Computed values

* LiUO<sub>2</sub>(BO<sub>3</sub>) (P2<sub>1</sub>/c), at 600 K: r2SCAN median v<sub>g</sub> of heat-carrying phonons along the direction of lowest κ 1.7 km/s, median lifetime of heat-carrying phonons along the direction of lowest thermal conductivity 9.7 ps
* KSmF<sub>4</sub> (Pnma), at 300 K: r2SCAN median group speed of heat-carrying modes in the direction of best heat conduction 2.0 km/s, median τ of heat-carrying phonons along the κ<sub>max</sub> direction 3.6 ps
* Yb(OH)2Cl (P21/m), at 300 K: r2SCAN+rVV10 median group speed of heat-carrying modes in the direction of best heat conduction 1.8 km/s, median τ of heat-carrying phonons along the κ<sub>max</sub> direction 6.3 ps
* Ca2P2Se6 (R-3), at 600 K: r2SCAN+rVV10 median v<sub>g</sub> of heat-carrying phonons along the direction of lowest κ 1.3 km/s, median lifetime of heat-carrying phonons along the direction of lowest thermal conductivity 16 ps
* SrTa2O6 (Pnma), at 300 K: r2SCAN median v<sub>g</sub> of heat-carrying phonons along the direction of lowest κ 2.1 km/s, median lifetime of heat-carrying phonons along the direction of lowest thermal conductivity 12 ps
* W3MoSe6S2 (P3m1), at 600 K: r2SCAN+rVV10 median group speed of heat-carrying modes in the direction of best heat conduction 2.3 km/s, median τ of heat-carrying phonons along the κ<sub>max</sub> direction 27 ps
* Sr<sub>4</sub>MgFe<sub>2</sub>O<sub>6</sub>S<sub>2</sub> (P-4m2), at 600 K: r2SCAN median v<sub>g</sub> of heat-carrying phonons along the direction of lowest κ 2.1 km/s, median lifetime of heat-carrying phonons along the direction of lowest thermal conductivity 10 ps
* Cs2Co3S4 (Ibam), at 300 K: r2SCAN median v<sub>g</sub> of heat-carrying phonons along the direction of lowest κ 1.6 km/s, median lifetime of heat-carrying phonons along the direction of lowest thermal conductivity 17 ps
* RbGdTe<sub>4</sub> (P4/nbm), at 300 K: r2SCAN+rVV10 median v<sub>g</sub> of heat-carrying phonons along the direction of lowest κ 0.90 km/s, median lifetime of heat-carrying phonons along the direction of lowest thermal conductivity 14 ps
* CsHoZnTe<sub>3</sub> (Cmcm), at 300 K: r2SCAN+rVV10 median group speed of heat-carrying modes in the direction of best heat conduction 1.2 km/s, median τ of heat-carrying phonons along the κ<sub>max</sub> direction 12 ps
* AuBr (P42/ncm), at 300 K: r2SCAN+rVV10 median group speed of heat-carrying modes in the direction of best heat conduction 0.83 km/s, median τ of heat-carrying phonons along the κ<sub>max</sub> direction 2.6 ps
* DySBr (Pmmn), at 300 K: r2SCAN+rVV10 median v<sub>g</sub> of heat-carrying phonons along the direction of lowest κ 0.70 km/s, median lifetime of heat-carrying phonons along the direction of lowest thermal conductivity 15 ps